| formula | space group | system | observed | method | remark | result |
|---|---|---|---|---|---|---|
| monoclinic Ag<sub>2</sub>In | No. 12 | on the lattice of Mg2In | - | optPBE-vdW | doubtful | average Fermi velocity 10.67 10⁵ m/s |
| zinc blende CdO | - | - | - | DFT-r2SCAN | - | largest normal-mode wavenumber at the simulation cell's Brillouin-zone center 469.3 cm⁻¹ |
| tetragonal LaNi<sub>2</sub>P<sub>2</sub> | No. 139 | at 7.5 GPa | - | PBEsol+DMFT | - | maximum dynamically screened moment of a d shell in the paramagnetic state 0.033 μB; largest instantaneous d-electron local moment 0.976 μB; quasiparticle mass enhancement 1.164 |
| tetragonal Sc<sub>4</sub>Ti<sub>4</sub>Si<sub>3</sub>Ge | No. 107 | - | - | DFT (LDA) | doubtful: it includes the strain energy of another functional's geometry | energy relative to the composition-weighted average of ScTiSi and ScTiGe in their P4/nmm forms -0.203 meV per atom |
| trigonal InGaPSb | No. 156 | +4.5% shear strain between [0001] and [1-100] | - | DFT-PBEsol | - | strain energy E<sub>s</sub> 3.982 meV per atom; stress in shear 1.055 GPa |
| hexagonal Sc<sub>2</sub>Ge | No. 194 | - | - | SevenNet-l3i5 (machine-learned potential) | - | C<sub>44</sub> 21.65 GPa; VRH Poisson's ratio 0.434; polycrystalline longitudinal sound velocity 4.401 km/s; polycrystalline shear wave velocity 1.498 km/s; Debye temperature from elastic wave velocities 188.1 K |
| trigonal LaScNi<sub>2</sub>Sn<sub>2</sub> | No. 164 | +2.25% shear strain between [11-20] and [0001] | - | MACE-MPA-0 (machine-learned potential) | - | lowest Γ-point phonon frequency excluding acoustic modes (imaginary reported as negative) 60.10 cm⁻¹ |
| tetragonal Al<sub>2</sub>Se<sub>2</sub>Te | No. 109 | - | - | vdW-DF-cx | - | cell volume per atom 28.4 A^3/atom |
| Na2AuCl | Fm-3m | - | - | DFT-PBEsol | - | formation energy from the elements -0.77 eV atom⁻¹ |
| tetragonal Au<sub>3</sub>In | No. 139 | - | - | DFT-r2SCAN | without LO-TO splitting | highest phonon wavenumber at q = 0 (without LO–TO splitting) 134 cm⁻¹ |
| tetragonal CaMgAsH | No. 129 | - | - | DFT-HSE06 | - | crystallographic density D<sub>x</sub> 3.158 g/cm^3; average nearest-neighbor distance ⟨d<sub>NN</sub>⟩ 2.503 Å; unit-cell edge length a 4.165 Å; c-axis lattice parameter 8.505 Å; mean As-site bond distance (CN = 4) 2.650 Å |
| orthorhombic BaSrAlGe | No. 38 | - | - | DFT-HSE06 | - | cell volume per atom 33.6 A^3/atom |
| rhombohedral ordered Sn<sub>0.4</sub>Ge<sub>0.2</sub>Si<sub>0.4</sub> | No. 166 | - | - | TM | - | formation energy from the elements 0.15 eV atom⁻¹ |
| monoclinic Cd<sub>3</sub>HgZn<sub>2</sub>Te<sub>6</sub> | No. 8 | +3% biaxial strain in the (100) plane | - | Stillinger-Weber (force field) | - | strain energy E<sub>s</sub> 10.98 meV per atom; mean in-plane normal stress in the tension-positive convention 1.803 GPa |
| Rb4KH5 | R-3m | -1% biaxial strain in the (0001) plane | - | DFT-PBEsol | - | lowest Γ-point phonon frequency excluding acoustic modes (imaginary reported as negative) 34.10 cm⁻¹; average ε<sub>∞</sub> 2.957; long-wavelength index of refraction (isotropic average) 1.720; birefringence (n<sub>e</sub> − n<sub>o</sub>) 0.003 |
| monoclinic SnWPt<sub>2</sub>S<sub>4</sub>Se<sub>4</sub> | No. 12 | - | - | GAM | - | near-Fermi-level density of states (DOS, window half-width ≈ 0.4 eV) 0.336 states/eV per atom |
| 2H-SnS<sub>2</sub> | - | +0.75% shear strain between [0001] and [11-20] | unstrained SnS2 (hexagonal, P-3m1): band gap = 2.3 eV | sX-LDA | - | calculated E<sub>gap</sub> 1.91 eV |
| triclinic Cu<sub>2</sub>TlAlOSe<sub>3</sub> | No. 1 | - | - | DFT-HSE06 | - | conduction-band effective mass 0.14 mₑ |
| RuPdP | P4/nmm | - | - | r2SCAN+rVV10 | - | near-Fermi-level density of states (DOS, window half-width ≈ 0.2 eV) 0.655 states/eV per atom |
| hexagonal CsCdP | No. 194 | - | - | GAM | - | conduction-band effective mass 0.05 mₑ |
| cubic K<sub>2</sub>TiTeO<sub>6</sub> | No. 225 | - | - | DFT-PBEsol | - | calculated E<sub>gap</sub> 1.37 eV |
| Ba2Ca2Ag4AsP3 | Cm | - | - | PET-MAD-S 1.6 (machine-learned potential) | - | bulk modulus B 57 GPa |
| orthorhombic Rb<sub>4</sub>I<sub>3</sub>BrF<sub>4</sub> | No. 38 | - | - | rSCAN | doubtful: it includes the strain energy of another functional's geometry | formation energy from the elements -1.97 eV atom⁻¹ |
| cubic Ni<sub>3</sub>Pb | No. 221 | on the lattice of Pt3Pb | - | DFT-PBEsol | without LO-TO splitting | highest phonon wavenumber at q = 0 (without LO–TO splitting) 105 cm⁻¹ |